DFT results

formula & space group & case & method & remark & result \\
\hline
NaCrSe2 & R3m & (11-20) surface, 9.3 Å film & DFT-PBEsol & - & electron work function 4.09 eV \\
Cu$_4$La$_4$O$_4$SSe$_3$ & P4mm, #99 & neutral vacant selenium site (site 2 of 2), 32-atom supercell, referenced to the pure elements & DFT (LDA) & doubtful: it includes the strain energy of another functional's geometry & energy of formation 3.10 eV \\
Mo$_3$TaSe$_6$Te$_2$ & Cm, #8 & - & rev-vdW-DF2 & doubtful: it includes the strain energy of another functional's geometry & ΔH$_f$ -0.54 eV per atom \\
GaVO$_3$ & Cmcm, #63 & - & PET-OMat-S (machine-learned potential) & not the ground state & average volume per atom 10.6 Å³/atom \\
CuK$_4$RbO$_2$Se & P4/mmm, #123 & neutral vacant copper site, 36-atom supercell, referenced to the pure elements & MACE-MPA-0 (machine-learned potential) & - & energy of formation 1.92 eV \\
B2 IrYb(110) surface & - & 13.9 Å slab & N12 & doubtful & density of electronic states g(E) within roughly 0.2 eV on either side of the Fermi level 0.770 states/eV per atom \\
selenium monosulfide & P2$_1$2$_1$2$_1$, #19 & selenium-site tellurium (site 2 of 2), substituted fraction x = 1/16 & HSE06+D3(BJ) & doubtful: it includes the strain energy of another functional's geometry & ΔE$_{sub}$ 0.13 eV \\
NiCo$_{10}$Fe & Pmm2, #25 & - & DFT-HSE06 & doubtful: the cell isn't fully relaxed & average volume per atom 11.8 Å³/atom \\
columbium & P6$_3$/mmc, #194 & molybdenum at a substitutional site (16-fold site), substituted fraction x = 1/36 & optB88-vdW & - & density of electronic states g(E) within roughly 0.4 eV on either side of the Fermi level 0.880 states/eV per atom \\
VHf$_2$N$_3$ & P-3m1, #164 & - & optB88-vdW & doubtful: it includes the strain energy of another functional's geometry & ΔH$_f$ -1.79 eV per atom \\
CuAg$_5$Sc$_6$ & Immm, #71 & neutral oxygen in an interstitial position, 24-atom supercell, referenced to the pure elements & N12 & doubtful: it includes the strain energy of another functional's geometry & energy of formation -4.42 eV \\
ZnCu$_2$GeTe$_4$ & I-4, #82 & - & DFT-HSE06 & doubtful & calculated largest E$_g$ near the Fermi energy 0.729 eV \\
ordered Ga$_{0.5}$Al$_{0.5}$P$_{0.25}$As$_{0.75}$ & Cm, #8 & neutral vacant arsenic site (site 4 of 4), cell size N$_{atoms}$ = 32 & DFT-HSE06 & - & calculated HOMO-LUMO gap 0.000 eV \\
AlInCu & Ima2 & - & WC & - & density of electronic states g(E) within roughly 0.4 eV on either side of the Fermi level 0.352 states/eV per atom \\
TiHfSi & - & (101) surface slab, thickness: approx. 10 Å, indexing: ordered cell, substitution: Ta for outermost Ti & DFT-PBEsol & - & electron work function 3.50 eV \\
Ba4RhAs & P-1 & - & PET-OMat-S (machine-learned potential) & - & average volume per atom 49.3 Å³/atom \\